First-principles data

B-Nb2O5 in C2/c, La on Nb's site | HSE (remark: this charge state isn't settled) | d_min(La–O), q = +4: 2.27 angstrom | La dopant offset from the lattice site at q = +4: 0.80 angstrom
MgZnO2 in Pmc21, La_Mg, chemically ordered alloy | HSE | d_min(La–O), q = +1: 2.24 angstrom | La dopant offset from the lattice site at q = +1: 0.03 angstrom